Simulation summary

We ran GGA-PBEsol on tetragonal NbCuZn₂ [P4/mmm, no. 123] and found that its resistivity times mean free path, ρλ (mean over directions) is 10.31 10⁻¹⁶ Ω m², its resistivity times mean free path, ρλ (in the basal plane) is 8.429 10⁻¹⁶ Ω m², its resistivity times mean free path, ρλ (along c) is 18.64 10⁻¹⁶ Ω m², its Poisson's ratio (Hill average) is 0.311, its longitudinal speed of sound in a polycrystal is 5.238 km/s and its transverse speed of sound in a polycrystal is 2.744 km/s.

When tetragonal TaRuCu₂ [I4/mmm, no. 139] is calculated with GGA-PBEsol, the resistivity times mean free path, ρλ (mean over directions) is 12.81 10⁻¹⁶ Ω m², the resistivity times mean free path, ρλ (in the basal plane) is 10.32 10⁻¹⁶ Ω m², the resistivity times mean free path, ρλ (along c) is 24.79 10⁻¹⁶ Ω m², the Poisson's ratio (Hill average) is 0.348, the longitudinal speed of sound in a polycrystal is 5.094 km/s and the transverse speed of sound in a polycrystal is 2.460 km/s.